Calculated properties

| crystal | space group | case | theory | remark | result |
|---|---|---|---|---|---|
| 4H-SiC | P63mc | Au on Si's site, on the hexagonal site of Si, net spin 3 μB at charge 0 and 2 μB at charge -1 | HSE06 + one-dimensional multiphonon theory | other routes probably dominate; such values missed their lab check badly, and real capture can be far faster | direct nonradiative multiphonon hole capture cross section at T = 300 K, initial charge state -1 1.4e-24 cm²; direct nonradiative multiphonon hole capture cross section at T = 150 K, initial charge state -1 1e-24 cm²; direct nonradiative multiphonon hole capture cross section at T = 450 K, initial charge state -1 3.3e-24 cm²; C_p (300 K, direct multiphonon capture, defect charge q = -1 before capture) 1.3e-17 cm³/s; activation energy of the hole capture cross section near 300 K for charge state -1 0.04 eV |
| β-silicon nitride | - | arsenic-on-nitrogen substitution (AsN), on the N site with 3 Si neighbours at a mean 1.74 Å, net spin 1 μB at charge -3 and 0 μB at charge -4 | HSE06 + one-dimensional multiphonon theory | it has rearranged away from the named sites; one charge is never the lowest (negative U); an unsure charge correction; the repulsion is overstated; such values missed their lab check badly, and real capture can be far faster | electron capture cross section by direct multiphonon emission at 300 K for the defect in charge state -3 4e-21 cm²; electron capture cross section by direct multiphonon emission at 150 K for the defect in charge state -3 3.8e-23 cm²; electron capture cross section by direct multiphonon emission at 450 K for the defect in charge state -3 3.3e-20 cm²; C_n (300 K, direct multiphonon capture, defect charge q = -3 before capture) 5.5e-14 cm³/s; E_a of the electron capture cross section around 300 K, defect initially in charge state -3 0.15 eV |
| monoclinic hafnium oxide | P2_1/c | cobalt interstitial (Co_{i}), net spin 1 μB at charge +2 and 2 μB at charge +1 | HSE06 + one-dimensional multiphonon theory | a lower electronic state was found; other routes probably dominate; such values missed their lab check badly, and real capture can be far faster | electron capture cross section by direct multiphonon emission at 300 K for the defect in charge state +2 7.9e-22 cm²; electron capture cross section by direct multiphonon emission at 150 K for the defect in charge state +2 4.7e-22 cm²; electron capture cross section by direct multiphonon emission at 450 K for the defect in charge state +2 2e-21 cm²; C_n (300 K, direct multiphonon capture, defect charge q = +2 before capture) 7.4e-15 cm³/s; E_a of the electron capture cross section around 300 K, defect initially in charge state +2 0.05 eV |
| wurtzite gallium nitride | P6_3mc | iridium-on-gallium substitution (IrGa), net spin 0 μB at charge +2 and 1 μB at charge +1 | HISS + one-dimensional multiphonon theory with HSE06 coupling | such values missed their lab check badly, and real capture can be far faster | direct nonradiative multiphonon hole capture cross section at T = 300 K, initial charge state +1 8.7e-20 cm² |